Calculated properties

crystal & system & theory & remark & result \\
\hline
hydroxylated α-cristobalite SiO$_{2}$(101) (single silanols, 4.9 OH/nm²) & band of the C-C stretch of CH3 bonded to C (the lower in wavenumber of 2 such; one mode per cell) at the reacting site after the step O-HfCl3* + iPrOH → O-HfCl2(OiPr)* + HCl (earlier: HfCl4 binds at O-H and loses Cl as HCl), 1.6 nm² surface cell & DFT-PBEsol & such values missed their lab check in r2SCAN+rVV10; another conformer than in r2SCAN+rVV10; the product may have lower forms & harmonic wavenumber 859 cm-1 \\
β-Si$_{3}$N$_{4}$(0001) surface terminated with 6.0 NH$_{2}$ and 6.0 NH per nm² & band of the Si-N stretch of NH2 bonded to Si (3 modes per cell) at the reacting site before the step N-H* + Si(nPr)Cl3 → N-Si(nPr)Cl2* + HCl, 1.5 nm² surface cell & rev-vdW-DF2 & such values missed their lab check in r2SCAN+rVV10 & harmonic wavenumber (intensity-weighted mean) 807 cm-1 \\
(NH$_{2}$ + H)/Si(100)-(2×1) with one pair on every dimer and all pairs oriented alike along the row & band of the scissor of NH2 bonded to Hf and Si (one mode per cell) at the reacting site after the step N-H* + Hf(NEtMe)4 → N-Hf(NEtMe)3* + HNEtMe, 1.2 nm² surface cell & DFT-PBEsol & the product may have lower forms & harmonic wavenumber 1496 cm-1 \\
bare Ru(0001) surface & band of the rock of CH3 bonded to N (the 2nd highest in wavenumber of 3 such; one mode per cell) at the reacting site before the step SiMe3* → SiMe2* + Me* (earlier: SiMe3(NMe2) dissociates at its bond to NMe2), 1.0 nm² surface cell & r2SCAN+rVV10 & such values missed their lab check in r2SCAN+rVV10 & harmonic wavenumber 1115 cm-1; harmonic wavenumber with D in place of H 913 cm-1 \\